DFT results

Calculations on ZnCrO4 (Cmcm) (ion: Cu, by: interstitial, directions: 1) with r2SCAN (on a learned potential's structures, which DFT didn't relax again where its forces were small, with any size correction from that potential's own relaxations) yield a Cu interstitial migration barrier of 1.33 eV.
Calculations on DyPaO4 (P4/mmm) with r2SCAN (on a learned potential's structures, which DFT didn't relax again where its forces were small, with any size correction from that potential's own relaxations) yield a Cu interstitial migration barrier of 2.17 eV.
With r2SCAN (on a learned potential's structures, which DFT didn't relax again where its forces were small, with any size correction from that potential's own relaxations), we obtain for LuPaO4 (P4/mmm) (ion: Cu, by: interstitial, directions: 1) a Cu interstitial migration barrier of 2.61 eV.
Calculations on Sr₃Ti₂Ta₂O₁₂ (R32, no. 155) (ion: Cu, by: interstitial, directions: 1) with r2SCAN (on a learned potential's structures, which DFT didn't relax again where its forces were small, with any size correction from that potential's own relaxations) yield a Cu interstitial migration barrier of 3.73 eV.
With r2SCAN (on a learned potential's structures, which DFT didn't relax again where its forces were small, with any size correction from that potential's own relaxations), we obtain for double perovskite Sr₂YSbO₆ a Cu interstitial migration barrier of 1.05 eV.
With r2SCAN (on a learned potential's structures, which DFT didn't relax again where its forces were small, with any size correction from that potential's own relaxations), we obtain for ScGaAl₂O₆ (R-3, no. 148) (ion: Cu, by: interstitial, directions: 1) a Cu interstitial migration barrier of 1.80 eV.
Calculations on distrontium cerate (Pbam, no. 55) with r2SCAN (on a learned potential's structures, which DFT didn't relax again where its forces were small, with any size correction from that potential's own relaxations) yield a Cu interstitial migration barrier of 0.93 eV.
Calculations on BaTiSi₃O₉ (P-6c2, no. 188) (ion: Cu, by: interstitial, directions: 1) with r2SCAN (on a learned potential's structures, which DFT didn't relax again where its forces were small, with any size correction from that potential's own relaxations) yield a Cu interstitial migration barrier of 1.29 eV.
Calculations on pyrochlore yttrium dititanate (Fd-3m, no. 227) (ion: Cu, by: interstitial, directions: 1) with r2SCAN (on a learned potential's structures, which DFT didn't relax again where its forces were small, with any size correction from that potential's own relaxations) yield a Cu interstitial migration barrier of 1.19 eV.
With r2SCAN (on a learned potential's structures, which DFT didn't relax again where its forces were small, with any size correction from that potential's own relaxations), we obtain for SrAs₂O₆ (P-31m, no. 162) (ion: Cu, by: interstitial, directions: 1) a Cu interstitial migration barrier of 0.34 eV.
Calculations on thorium oxytelluride (P4/nmm, no. 129) (ion: Cu, by: interstitial, directions: 1) with LDA (on a learned potential's structures, which DFT didn't relax again where its forces were small, with any size correction from that potential's own relaxations) yield a Cu interstitial migration barrier of 1.73 eV.
Calculations on tetracalcium trialuminate (I-43m, no. 217) (ion: Cu, by: interstitial, directions: 1) with r2SCAN (on a learned potential's structures, which DFT didn't relax again where its forces were small, with any size correction from that potential's own relaxations) yield a Cu interstitial migration barrier of 1.58 eV.
Calculations on rhombohedral TmOF (ion: Cu, by: interstitial, directions: 1) with r2SCAN (on a learned potential's structures, which DFT didn't relax again where its forces were small, with any size correction from that potential's own relaxations) yield a Cu interstitial migration barrier of 1.93 eV.
With r2SCAN (on a learned potential's structures, which DFT didn't relax again where its forces were small, with any size correction from that potential's own relaxations), we obtain for pyrochlore bismuth platinate a Cu interstitial migration barrier of 1.32 eV.
Calculations on LuInO₃ (R-3, no. 148) (ion: Cu, by: interstitial, directions: 1) with r2SCAN (on a learned potential's structures, which DFT didn't relax again where its forces were small, with any size correction from that potential's own relaxations) yield a Cu interstitial migration barrier of 1.19 eV.
With r2SCAN (on a learned potential's structures, which DFT didn't relax again where its forces were small, with any size correction from that potential's own relaxations), we obtain for BaSr₂SiO₅ (I4/mcm, no. 140) (ion: Cu, by: interstitial, directions: 1) a Cu interstitial migration barrier of 0.62 eV.